Compound; Symmetry; Case; Theory; Remark; Computed band gap [eV]; experiment
Nb2Mo2Se7Te; Pm; -; HSE06; -; 0.00; -
wurtzite zinc monoselenide; -; -0.75% biaxial strain in the (0001) plane; LDA; -; 1.13; unstrained ZnSe (wurtzite, P63mc): band gap = 2.8 eV (300 K, direct)
TaReS4; P-6m2; on the lattice of TaReSe4; PW91; -; 0.00; -
orthorhombic TaMnB₂; No. 38; on the lattice of VMnB2; r²SCAN; -; 0.00; -
beta-YDS; No. 12; -; PBEsol; -; 4.74; -
trigonal In₄TeSeS₂; No. 156; -; LDA; doubtful: the gap is so narrow that the bands may be crossed or inverted; 0.06; -
rhombohedral TaNbV₃Mn; No. 160; -2% biaxial strain in the (0001) plane; PBEsol; -; 0.00; -
antifluorite Li2Se; Fm-3m; -; GW (G0W0 from PBE); -; 4.51; -
trigonal TaSi₄C₅; No. 156; -; LDA; -; 0.00; -
trigonal lithium metaniobate; -; +1.5% biaxial strain in the (0001) plane; HSE06; -; 4.85; unstrained LiNbO3 (R3c): band gap = 4.19 eV (ultraviolet reflectivity)
orthorhombic Hf₂GeSiO₈; No. 47; -; PBE; -; 1.33; -
WMoSeTe3; P3m1; +1.5% shear strain between [11-20] and [1-100]; HSE06@PBE; -; 1.05; -
NbMnB2; Amm2; -; PBEsol; -; 0.00; -
SbSBr; Pnma; on the lattice of SbSI; HSE06@PBE; -; 2.39; unstrained SbSBr (SbSI type, Pnma): band gap = 2.22 eV
Cu (copper); -; -1% biaxial strain in the (001) plane; r²SCAN; -; 0.00; unstrained Cu (Fm-3m): band gap = 0 eV (a metal, no gap)
MoS₂ (molybdenum(IV) sulfide); -; isolated sheet; HSE06; -; 2.15; -
trigonal MgZn₂S₃; No. 156; -; HSE06@PBE; -; 3.53; -
monoclinic Pt₂Ni₂GeSi₃; No. 6; +1.6% biaxial strain in the (001) plane; PW91; -; 0.00; -
In2GaAlN4; P-4m2; -; B3PW91; -; 2.10; -
rock-salt KBr; Fm-3m; at 3 GPa; B3LYP; -; 6.34; KBr (rock-salt, Fm-3m) at ambient pressure: band gap = 7.5 eV (approximate)
tetragonal MgSnSeTe; No. 123; +1.5% uniaxial strain along [110], other dimensions held; revTPSS; -; 0.00; -
ZrTi2Si2Ge; Cmmm; -0.75% uniaxial strain along [100]; PBE; -; 0.00; -
WVO4; Pnc2; -; RPBE; -; 0.00; -
rhombohedral CuGaSTe; No. 160; +2% uniaxial strain along [0001]; r2SCAN+rVV10; -; 0.17; -
ScLaBiAlO6; R3; -; r²SCAN; -; 3.41; -
BaSnN3; Pm-3m; at 1.5 GPa; PBE; -; 0.00; -
Al2O3; R3m; -1.2% uniaxial strain along [0001]; HSE06@PBE; -; 6.02; unstrained Al2O3 (sapphire, R-3c): band gap = 9.0 eV
dolomite CaMgC2O6; R-3; -3.6% biaxial strain in the (0001) plane; GW (G0W0 from PBE); -; 8.24; -
MgO; Fm-3m; +4.5% biaxial strain in the (111) plane, other dimensions held; LAK; -; 4.83; unstrained MgO (Fm-3m): band gap = 8.0 eV (probably optical gap)
tetragonal In₂AlP₂Sb; No. 119; +1.5% biaxial strain in the (001) plane; GW (G0W0 from PBE); -; 0.75; -
cubic PtCdPb; No. 215; -; PBE; -; 0.00; -
hexagonal ScZn₃C₂; No. 191; on the lattice of LaZn3C2; WC; -; 0.00; -